First-principles data

[r²SCAN on HSE06 geometries] hexagonal GaN, B-Zn pair (B_Ga–Zn_Ga), charge 0, spin 1/2, about C1 symmetry, nucleus: Ga with 4 N at 1.89 to 1.95 Å, 1.94 Å from the atom with the most spin (remark: the isotropic part lacks core polarization; in a test radical the isotropic part was over 25% off the all-electron value): gallium-69 contact hyperfine constant = -99.6 MHz, dipolar hyperfine coupling T(⁶⁹Ga) (A∥ = A_iso + 2T) = 1.51 MHz